compound & symmetry & method & mean distance from the Al site to its first shell of neighbours [Å] \\
\hline
Ta$_{2}$Al$_{3}$Y$_{3}$O$_{14}$ & C2, no. 5 & DFT (r2SCAN) & 2.322 \\
Al$_{2}$BNP$_{2}$ & Cm, no. 8 & DFT (r2SCAN) & 1.954 \\
AlB$_{3}$NP$_{3}$ & Pm, no. 6 & DFT (r2SCAN) & 1.862 \\
SrCaPd2Al4Si2 & C2 & DFT (r2SCAN) & 2.569 \\
MgCd2Sc6Al3 & C2/m & DFT (r2SCAN) & 3.150 \\
Al$_{4}$PAsBiSb & Pm, no. 6 & DFT (r2SCAN) & 2.553 \\